Q: What does RPBE give for the (112) facet of D022 TiAl₃ (slab: large)?
A: The RPBE adsorption energy of CO is -1.31 eV.

Task: estimate the RPBE result for the (100) surface of SrPt5Si2 in Immm (slab: large).
Answer: RPBE adsorption energy of CO -1.68 eV

Task: estimate the RPBE result for TiTa6W5 in Immm (remark: −2.36 eV and −2.45 eV on other faces).
Answer: RPBE adsorption energy of CO -2.62 eV

Q: What does RPBE give for the (112) facet of tetragonal Cu₅S₄ in I4̄2m (remark: relaxed again to a volume 8% larger than its try's)?
A: The RPBE adsorption energy of CO is -0.63 eV, the RPBE adsorption energy of COOH is -0.61 eV and the ΔE_CO* − ΔE_COOH* calculated with RPBE is -0.02 eV.

Task: estimate the RPBE result for the (0001) facet of rhombohedral CuSnAsTe in R3m (remark: relaxed again to a volume 9% larger than its try's).
Answer: RPBE adsorption energy of CO -0.50 eV, RPBE adsorption energy of COOH 0.33 eV and ΔE_CO* − ΔE_COOH* calculated with RPBE -0.83 eV

Task: estimate the RPBE result for the (0001) facet of rhombohedral Ca₂IrSi in R3m.
Answer: RPBE adsorption energy of CO -0.90 eV

Q: What does RPBE give for the (001) facet of tetragonal WSi in P4/nmm?
A: The RPBE adsorption energy of CO is -0.461 eV.

Task: estimate the RPBE result for the (112) facet of tetragonal La₂Ni₄CuGe₃ in P4̄m2.
Answer: RPBE adsorption energy of CO -1.40 eV

Q: What does RPBE give for the (110) facet of cubic LiCu₂Si in Fm3̄m?
A: The RPBE adsorption energy of CO is -0.49 eV.

Q: What does RPBE give for the (110) surface of TaP in I41md?
A: The RPBE adsorption energy of CO is -1.40 eV.

Task: estimate the RPBE result for the (100) facet of orthorhombic HfTiN in Cmmm.
Answer: RPBE adsorption energy of CO -2.087 eV

Q: What does RPBE give for monoclinic Pt₃Si₄ in C2/m (remark: −0.55 eV and −0.55 eV on other faces)?
A: The RPBE adsorption energy of CO is -1.00 eV.

Q: What does RPBE give for the (001) facet of tetragonal Re₂Al in I4/mmm?
A: The RPBE adsorption energy of CO is -1.96 eV, the RPBE adsorption energy of COOH is -1.96 eV and the ΔE_CO* − ΔE_COOH* calculated with RPBE is 0.00 eV.

Task: estimate the RPBE result for the (0001) facet of hexagonal ScMn₆Sn₆ in P6/mmm.
Answer: RPBE adsorption energy of CO -1.14 eV, RPBE adsorption energy of COOH -0.11 eV and ΔE_CO* − ΔE_COOH* calculated with RPBE -1.02 eV

Task: estimate the RPBE result for the (100) surface of Hg2SnGeAs4 in I-4 (remark: relaxed again to a volume 10% larger than its try's).
Answer: RPBE adsorption energy of CO -0.03 eV

Q: What does RPBE give for monoclinic Tb₂Pd₅Ge₂ in C2/m (slab: large)?
A: The RPBE adsorption energy of CO is -1.12 eV.

Q: What does RPBE give for the (001) facet of tetragonal YCu₉Sn₂ in P4/mbm?
A: The RPBE adsorption energy of CO is -0.90 eV.

Q: What does RPBE give for tetragonal PrMg₄Pd₂ in P4₂/mnm (remark: −0.83 eV on another face)?
A: The RPBE adsorption energy of CO is -1.033 eV.

Task: estimate the RPBE result for BaAgBi in P63/mmc (remark: relaxed again to a volume 10% larger than its try's).
Answer: RPBE adsorption energy of CO -0.21 eV

Task: estimate the RPBE result for the (100) facet of orthorhombic Zr₂Ni₃Al₅ in Cmc2₁ (slab: large).
Answer: RPBE adsorption energy of CO -1.847 eV

Q: What does RPBE give for the (101) facet of D8m Mo₅Si₃ (slab: large)?
A: The RPBE adsorption energy of CO is -1.873 eV.

Q: What does RPBE give for the (110) surface of Pm3Au5 in Cmcm?
A: The RPBE adsorption energy of CO is -0.43 eV.

Task: estimate the RPBE result for the (100) facet of α-MoB (slab: large).
Answer: RPBE adsorption energy of CO -2.08 eV

Task: estimate the RPBE result for the (112̄1) facet of hexagonal TiNiGa in P6̄2m.
Answer: RPBE adsorption energy of CO -1.70 eV